## α-cristobalite SiO₂(101) with 4.9 Q3 silanols (single Si-OH) per nm², reaction O-Hf(NEtMe)3* + tBuOH → O-Hf(NEtMe)2(OtBu)* + HNEtMe (co-reactant's ligand exchange; following O-H* + Hf(NEtMe)4 → O-Hf(NEtMe)3* + HNEtMe; the grafted Hf is bonded to one O and one OH of the surface), 1.63 nm² supercell
rev-vdW-DF2//r2SCAN+rVV10 results
remark: r2SCAN+rVV10 missed its lab check on barriers; a higher saddle may lie on the way; a lower path may exist
energy barrier measured from the adsorbed state: 0.72 eV
saddle-point energy relative to the separated reactants: -0.18 eV
Eb,rev referenced to the adsorbed products: 1.11 eV
overall barrier height, largest energy difference between any state and a later, higher one, counting desorption: 0.72 eV

## Si(111) with every top Si atom bearing a single Cl, etch step H(g) → H (on its neighbour Si), with none of the surface's bonds parted (the first reaction of H• near the Si-Si back bond of (*Si)3SiCl), 1.15 nm² supercell
HSE06-D3(BJ)//r2SCAN+rVV10 with a CCSD(T) cluster correction results
remark: this method missed its lab check on barriers; another bond may react more easily; semilocal DFT tends to lower or remove radicals' barriers; the saddle may be that of another motion
energy barrier from the adsorbed state: 0.26 eV
transition-state energy vs. reactants at infinite separation: 0.25 eV
barrier height for the reverse reaction: 0.37 eV
overall barrier height, max(Ej − Ei) for state j after state i: 0.26 eV